Calculated properties

Ge2Sc2Te5 [No. 164] / rVV10 / theoretical smallest direct gap: 0.844 eV
halite (NaCl), +3% uniaxial strain along [111], other dimensions held / PBE+D3 / lowest optical phonon at the zone centre (negative if imaginary): 136.4 cm⁻¹ / mean electronic relative permittivity: 2.477 / long-wavelength refractive index (mean over directions): 1.574 / birefringence (extraordinary less ordinary index): 0.000 [measured: unstrained NaCl (NaCl structure, Fm-3m): electronic permittivity = 2.25 (square of refractive index); unstrained NaCl (halite, cubic, Fm-3m): refractive index = 1.544 (at 589 nm)]
In2Ga3PSb4 [No. 160], -3% biaxial strain in the (10-10) plane, other dimensions held / WC / energy relative to the unstrained cell: 21.43 meV/atom / mean in-plane stress, positive in tension: -4.136 GPa
MnFe2 [No. 164] / DFT (LDA) / density of states within about 0.2 eV of the Fermi level: 1.580 states/eV per atom / mean Fermi velocity: 3.060 10⁵ m/s
CdI2-type HfSe2 / PBE+D3(BJ) / volume: 24 Å³ per atom
Ni2HgGe [No. 225] / MACE-MPA-0 (machine-learned potential) (remark: doubtful: the cell is unstable against strain in DFT) / elastic constant C11: 122.9 GPa / elastic constant C12: 119.8 GPa / elastic constant C44: -69.78 GPa
SnSi3O8 [No. 71] / DFT-PBEsol (remark: without LO-TO splitting) / top optical phonon: 912 cm⁻¹
InGa2N2Sb [No. 156] / PET-MAD-S 1.6 (machine-learned potential) (remark: without LO-TO splitting) / top optical phonon: 644 cm⁻¹
rhombohedral Sb [No. 166], +2.25% biaxial strain in the (0001) plane, other dimensions held / DFT-PBEsol / theoretical band gap: 0.0 eV [measured: unstrained Sb (amorphous): band gap = 0.1 eV]
NbW3C2N2 [No. 25], +2% biaxial strain in the (001) plane / DFT-r2SCAN / density of states within about 0.2 eV of the Fermi level: 0.232 states/eV per atom / mean in-plane stress, positive in tension: 16.15 GPa
W3VSi8 [No. 12] / DFT-PBEsol / energy of formation: -0.5 eV per atom
SrSc2Si2 [No. 99] / PET-OMat-S (machine-learned potential) / energy of formation: -0.3 eV per atom
alpha-Fe, started as bcc / DFT-PBE / density of states within about 0.2 eV of the Fermi level: 0.970 states/eV per atom / mean Fermi velocity: 3.974 10⁵ m/s / spin polarisation near the Fermi level: 46.40 % / shear modulus (Hill average): 84.31 GPa / Young's modulus (Hill average): 220.3 GPa / elastic constant C11: 278.8 GPa [measured: shear modulus = 84 GPa (α, bcc), Young's modulus = 211.4 GPa (bcc), C11 = 237 GPa (bcc, 250 K)]
Co3Al4 [No. 12] / DFT-PBE / volume: 14 Å³ per atom
ScAlO3 [R-3], R3 order with 36% unlike pairs / DFT-PBEsol / mean electron mass: 2.09 electron masses
2H-SiC, started as wurtzite / DFT-PBE / energy relative to the P63mc (form 1) structure: 3.43 meV/atom